Compound, Case, Method, Remark, Stable charge across the gap of β-Ga2O3 [e]
O vacancy with added H and F near the interface of amorphous Al2O3 on β-Ga2O3(-201), 1.1 Å into β-Ga2O3 from interface 1, HSE06, one site in one model; shallow levels aren't counted; its depth differs with its charge, 2